Calculated properties

crystal & system & theory & remark & result \\
\hline
Si(001) 2x1 (rest of the surface covered with Cl) & reaction Si3H8(g) → SiH(SiH3)2* + H* (dissociative adsorption) at the two atoms of one dimer (bare Si and bare Si), 2.36 nm² cell & transition-state theory on r2SCAN+rVV10 & this method missed its lab check on barriers & log10 of the reaction rate per free site (s⁻¹) from the gas phase at 1 Torr and 400 °C 4.1; log10 of the reaction rate per free site (s⁻¹) from the gas phase at 1 Torr and 600 °C 3.3; log10 of the reaction rate per free site (s⁻¹) from the gas phase at 1 Torr and 800 °C 2.9; log10 of the reaction rate per free site (s⁻¹) from the gas phase at 1 Torr and 1000 °C 2.7; common logarithm of the rate coefficient in s⁻¹ for reaction from the adsorbed state at T = 400 °C 11.3; common logarithm of the rate coefficient in s⁻¹ for reaction from the adsorbed state at T = 600 °C 11.6 \\
α-quartz SiO2(0001) with a geminal silanol density of 9.7 × 10^14 OH/cm² & etch step (*O)2Si(OH)2 + HBr(g) → (*O)2SiBr(OH) + H2O(g) (HBr replacing OH), 1.44 nm² cell & transition-state theory on ωB97M-V//r2SCAN+rVV10 with a CCSD(T) cluster correction & r2SCAN+rVV10 missed its lab check on barriers & log10 of the reaction rate per free site (s⁻¹) from the gas at 1 Torr and 25 °C -15.3; log10 of the reaction rate per free site (s⁻¹) from the gas at 1 Torr and 250 °C -7.8; log10 of the reaction rate per free site (s⁻¹) from the gas at 1 Torr and 600 °C -3.8; log10 of the unimolecular rate constant in s⁻¹ at 25 °C, adsorbed state to transition state -9.3; log10 of the unimolecular rate constant in s⁻¹ at 250 °C, adsorbed state to transition state -0.4 \\
silicon (001) with a three-layer germanium overlayer and a clean (2×1) surface & reaction Si2H6(g) → Si2H5* + H* (dissociative adsorption) at the two atoms of one dimer (bare Ge and bare Ge), 2.36 nm² cell & transition-state theory on rev-vdW-DF2//r2SCAN+rVV10 & r2SCAN+rVV10 missed its lab check on barriers & log10 of the reaction rate per free site in s⁻¹ from the gas at 1 Torr and 400 °C 0.1; log10 of the reaction rate per free site in s⁻¹ from the gas at 1 Torr and 600 °C 0.5; log10 of the reaction rate per free site in s⁻¹ from the gas at 1 Torr and 800 °C 0.8; log10 of the reaction rate per free site in s⁻¹ from the gas at 1 Torr and 1000 °C 1.0; log10 of the rate coefficient in s⁻¹ for crossing the barrier out of the adsorbed state at 400 °C 7.5; log10 of the rate coefficient in s⁻¹ for crossing the barrier out of the adsorbed state at 600 °C 8.5 \\